- CdI2-type HfS2, Co_{Hf} defect: r²SCAN+rVV10 Bader charge of the Co atom (defect charge 0) 0.98 e, Bader charge of the Co atom (defect charge -1) 0.88 e
- rutile TiO2 (space group P42/mnm), interstitial Ni: HSE06 hybrid DFT (remark: a lower state may be missing; not converged with the cell's size; less sure for a partly filled d or f shell; a charge may not be stable; the host's gap is unsure; this method missed its lab check) transition level below conduction band (+2/+1) 0.06 eV
- a-SiO2 terminated by OH at an areal density of 4.1 nm⁻², band of the Ru-C stretch of CH bonded to two C and Ru (the higher in wavenumber of 2 such; 2 modes per cell) at the reacting site before the step O-H* + O-Ru(EtCp)* → (O)2Ru* + EtCpH (earlier: Ru(EtCp)(dmpd) binds at O-H and loses dmpd as Hdmpd; dmpd = 2,4-dimethylpentadienyl), slab model with a cell area of 1.5 nm²: r²SCAN+rVV10 (remark: such values missed their lab check in r2SCAN+rVV10; one small patch, and a learned potential made the glass; less sure, as it couples to atoms that were held) harmonic wavenumber of the band's lowest mode 490 cm-1, harmonic wavenumber of the band's highest mode 504 cm-1
- fluorinated monoclinic HfO2(-111) with a surface F density of 18.3 × 10¹⁴ cm⁻², C atom (bonded to H, C and 2 Co) of intact adsorbed dicobalt hexacarbonyl tert-butylacetylene, coverage = 0.76/nm2: r²SCAN ΔSCF on r²SCAN+rVV10 geometries (remark: not checked against measurements; the surface is metastable, as it has a lower form; a bond of the surface opens; less sure, as electrons probably drifted into a level that the hole pulls down) core-level C 1s binding-energy shift (relative to C bonded to H, C and 2 Co in gaseous CCTBA) 0.12 eV, final-state (screening) part of the C 1s shift (relative to C bonded to H, C and 2 Co in gaseous CCTBA) -0.74 eV
- monoclinic Ga2O3, N_{O}-Ge_{Ga} complex, charge +1, spin 1/2, on the Ga site with 4 O at a mean 1.84 Å and the O site with 3 Ga at a mean 1.87 Å, about C1 symmetry, nucleus: Ga with 4 O at 1.83 to 1.86 Å, 3.42 Å from the atom with the most spin: r²SCAN on HSE06 geometries (remark: the sign means little, as η is near 1) quadrupole coupling eQVzz/h of ⁶⁹Ga -16.1 MHz
- 2H-WSe2, O_{Se}-Cl_{Se} complex, 2H polytype, at the measured lattice, charge +1, C3v symmetry, local vibrational mode: the 2nd highest of 4, 2-fold degenerate: r2SCAN meta-GGA share of the mode's kinetic energy (on the defect's O) 0.95
- aqueous-phase rupture of the Si–O linkage by H3PO4 in gallium silicate modeled as the cluster Si(OH)3-OGa(OH)2(H2O), 3 additional explicit water molecules, 1 M etchant, associative mechanism: PBE0-D3(BJ)/SMD//B3LYP-D4 (remark: this method missed its lab check; the change with temperature is unreliable; the metal has fewer neighbors than in many solids, so may react far more easily than its film; the metal may hold too few waters; forms with a further bridge, which can be much lower, were left out) log10 of the Eyring rate per bond in s⁻¹ (80 °C, 1 mol/L of etchant) 2.5, log10 of the Eyring rate per bond in s⁻¹ (160 °C, 1 mol/L of etchant) 2.9
- luzonite Ga3AlAs4 (space group P-43m), Si on As's site, an ordered alloy: DD-RSH-CAM (remark: may be too deep; this method missed its lab check) transition level above valence band (0/-1) 0.30 eV, transition level below conduction band (0/-1) 1.59 eV
- DEA fragmentation e⁻ + Nb(iPr)F4 → iPr⁻ + NbF4 in the gas phase: PBE0-D3(BJ)//ωB97X-D3(BJ) (remark: not checked against measurements) thermochemical threshold energy at 0 K 2.43 eV
- product complex of the gas-phase reaction Mo(MeCp)(CO)2(NO) + SiH(OSiH3)3 → MoH(CO)2(NO) + Si(OSiH3)3(cyclo[C(CH3)CHCHCHCH]), singlet; second reactant: a molecular model of a hydride; surface modeled: silica: PW6B95-D3(BJ)//ωB97X-D3(BJ) (remark: not checked against measurements) enthalpy at 298 K relative to the separated reactants 137.0 kJ/mol
- wurtzite AlN (space group P63mc), interstitial N next to interstitial N, charge -1, spin 1/2, about C1 symmetry, nucleus: Al with 5 N at 1.93 to 2.04 Å, 2.04 Å from the atom with the most spin: r²SCAN on HSE06 geometries (remark: the isotropic part lacks core polarization) isotropic ²⁷Al hyperfine coupling a -4.88 MHz, axial ²⁷Al hyperfine coupling b (A∥ = a + 2b) 3.59 MHz
- the reaction Hf(NH)Br4* + H* → Hf(NH)Br3* + HBr* on Hf/N-terminated HfN(100): r²SCAN+rVV10//rev-vdW-DF2 (remark: the same calculation in rev-vdW-DF2 missed its lab check; a much lower path may exist; the path's real top is probably higher; only an estimate, as no saddle converged; a reactant or product has no intact minimum) activation barrier from the separately adsorbed reactants 2.69 eV
- amorphous ternary oxide containing gallium and zinc in a mole ratio of 2 to 1, Ga atom (with a share of the trapped electrons; neighbours O at 1.91, 1.96 and 1.99 Å; nearest metal Zn at 2.46 Å; 1.59 Å from the defect) at an O vacancy (charge 0; the missing O was bonded to 2 Ga and 1 Zn; nearest metals Ga at 1.6 Å, Zn at 1.8 Å, Ga at 2.3 Å, Ga at 2.5 Å and Zn at 3.4 Å): LAK on r²SCAN geometries (remark: such values missed their lab check; a learned potential made the glass) quadrupole coupling C_Q of ⁷¹Ga -21.8 MHz, field-gradient asymmetry η 0.50
- surface reaction BH2N(C(CH3)(NCH3))(CH3)(ads) → Me-amd(ads) + BH2(ads) on Ru(10-11), Me-amd: N,N'-dimethylacetamidinate: harmonic transition-state theory on r²SCAN+rVV10//rev-vdW-DF2 (remark: the same calculation in rev-vdW-DF2 missed its lab check on barriers; a lower, chelated state may have been missed) log10 of the forward rate constant in s⁻¹ (200 °C) 1.9, log10 of the forward rate constant in s⁻¹ (300 °C) 4.0, log10 of the forward rate constant in s⁻¹ (400 °C) 5.4
- Ge dangling bond back-bonded to two Ge and one O near the HfO2/Ge(001) interface, 0.4 Å into the Ge from interface 2, the lower (001) face of Ge against HfO2, total charge 0, reaction: Ge• + H2O → Ge-OH + H: HSE06 hybrid DFT (remark: one path at one site in one model; the start was held apart, and is no minimum; the released atom ends up bonded, not free; may include a change elsewhere in the stack; more than one step, with one saddle converged; the path dips below its start; not checked against measurements) forward barrier 0.79 eV
- C on Si's site with added H near the interface of nitrided SiO2 on the polar faces of 4H-SiC, depth 5.8 Å into 4H-SiC measured from interface 1, the (0001) Si face of 4H-SiC facing nitrided SiO2: HSE06 hybrid DFT (remark: one site in one model; not checked against measurements) binding energy (positive if bound) relative to a free H atom (charge +1 before and after) 3.61 eV, binding energy (positive if bound) relative to a free H atom (charge 0 before and after) 2.05 eV, binding energy (positive if bound) relative to a free H atom (charge -1 before and after) 2.85 eV, binding energy (positive if bound) relative to a free H atom (Fermi level at the VBM of 4H-SiC) 3.51 eV, binding energy (positive if bound) relative to a free H atom (Fermi level at mid-gap of 4H-SiC) 2.05 eV, binding energy (positive if bound) relative to a free H atom (Fermi level at the CBM of 4H-SiC) 2.51 eV